Simulation summary

formula & space group & functional & result & experiment \\
\hline
hafnium tungsten vanadium oxide (HfWV2O8) & P2, monoclinic & DFT (PBE) & mass per unit volume 6.538 g/cm³; ⟨dNN⟩ 1.943 angstrom; a 5.520 angstrom; lattice parameter b 5.512 angstrom; unit-cell edge length c 5.649 angstrom; β (conventional cell) 119.0 deg & - \\
Pb2SnTiO6 & P4mm & DFT (PBE) & mass per unit volume 8.124 g/cm³; ⟨dNN⟩ 2.065 angstrom; a 5.668 angstrom; unit-cell edge length c 4.306 angstrom; average distance from the Sn site to its 5 nearest neighbors 2.072 angstrom & - \\
niobium titanium silicide (Nb3Ti2Si3) & P6_3/mcm, hexagonal & r2SCAN meta-GGA & mass per unit volume 6.104 g/cm³; ⟨dNN⟩ 2.599 angstrom; a 7.510 angstrom; unit-cell edge length c 5.109 angstrom; average distance from the Nb site to its 15 nearest neighbors 3.010 angstrom & - \\
Sb2Te2S & R3m & PBE+D3(BJ) & mass per unit volume 6.195 g/cm³; ⟨dNN⟩ 2.899 angstrom; a 4.144 angstrom; unit-cell edge length c 28.71 angstrom & - \\
Pb3Si2C3 & Amm2, orthorhombic & DFT (PBE) & mass per unit volume 7.020 g/cm³; ⟨dNN⟩ 2.064 angstrom; a 3.518 angstrom; lattice parameter b 6.387 angstrom; unit-cell edge length c 15.03 angstrom; average distance from the Pb site to its 2 nearest neighbors 2.419 angstrom & - \\
wurtzite SiGe & P6_3mc, hexagonal & DFT (PBEsol) & mass per unit volume 3.939 g/cm³; ⟨dNN⟩ 2.394 angstrom; a 3.901 angstrom; unit-cell edge length c 6.444 angstrom; average distance from the Si site to its 4 nearest neighbors 2.398 angstrom & - \\
ScAlO3 & Cm & DFT (PBEsol) & mass per unit volume 3.581 g/cm³; ⟨dNN⟩ 1.866 angstrom; a 12.51 angstrom; lattice parameter b 3.109 angstrom; unit-cell edge length c 5.915 angstrom; β (conventional cell) 104.8 deg & ScAlO3 (perovskite, Pnma): density = 4.28 g/cm³ \\
Ru-Pt-Ag-Al compound Ru2PtAgAl & I4mm, tetragonal & DFT (PBEsol) & mass per unit volume 12.34 g/cm³; ⟨dNN⟩ 2.611 angstrom; a 2.861 angstrom; unit-cell edge length c 17.50 angstrom; average distance from the Ag site to its 8 nearest neighbors 2.828 angstrom & - \\